Calculated properties

Within HSE, Ca2AgSi3 in Fmmm (r2SCAN-optimized geometry with lattice parameters a < b < c) is found to have a mean Fermi velocity of 5.90 ×10⁵ m/s.
Within LAK, LuNiSi2 in Cmcm (r2SCAN structure, axes a < c < b) is found to have a mean Fermi velocity of 7.17 ×10⁵ m/s.
Zr5RuSb3 in P63/mcm (r2SCAN lattice parameters and atomic positions) was studied in r2SCAN+SOC, where its mean Fermi velocity equals 2.53 ×10⁵ m/s.
Within LAK, monoclinic niobium ditelluride (r2SCAN-relaxed structure, b < c < a) (remark: without dispersion, so weakly bound layers or chains may lie too far apart) is found to have a mean Fermi velocity of 3.61 ×10⁵ m/s.
La3Pt2 in R-3 (r2SCAN structure) was studied in r²SCAN, where its mean Fermi velocity equals 2.53 ×10⁵ m/s.
Within r2SCAN+SOC, D024 HfPd3 (r2SCAN lattice parameters and atomic positions) is found to have a mean Fermi velocity of 6.17 ×10⁵ m/s.
Within GGA-PBEsol, Al5Mo in R-3c (r2SCAN lattice parameters and atomic positions) is found to have a mean Fermi velocity of 6.52 ×10⁵ m/s.
Within r²SCAN, BaZn2 in C2/c (crystal structure from r²SCAN, lattice constants ordered c < b < a) (remark: in the main functional it relaxed into a higher symmetry) is found to have a mean Fermi velocity of 5.56 ×10⁵ m/s.
Within HSE, Ca2InN in Cmcm (r2SCAN-relaxed structure, a < c < b) is found to have a mean Fermi velocity of 5.70 ×10⁵ m/s.
Within r²SCAN, Y2CdGe2 in P4/mbm (r2SCAN lattice parameters and atomic positions) is found to have a mean Fermi velocity of 5.39 ×10⁵ m/s.
ZrIrSn in P-62c (r2SCAN lattice parameters and atomic positions) was studied in GGA-PBEsol, where its mean Fermi velocity equals 2.33 ×10⁵ m/s.
pyrite copper ditelluride (r2SCAN lattice parameters and atomic positions) was studied in r²SCAN, where its mean Fermi velocity equals 4.49 ×10⁵ m/s.
Within r²SCAN, A15 Nb3Ga (r2SCAN lattice parameters and atomic positions) (remark: the lattice has imaginary phonons at 295 K in one or more functionals) is found to have a mean Fermi velocity of 3.27 ×10⁵ m/s.
hexagonal YPdAl in P-62m (r2SCAN structure) was studied in HSE, where its mean Fermi velocity equals 5.73 ×10⁵ m/s.
niobium monosulfide in P-6m2 (r2SCAN lattice parameters and atomic positions) was studied in GGA-PBEsol, where its mean Fermi velocity equals 6.07 ×10⁵ m/s.
Within r2SCAN+SOC, Li2PdGa in F-43m (r2SCAN lattice parameters and atomic positions) is found to have a mean Fermi velocity of 9.69 ×10⁵ m/s.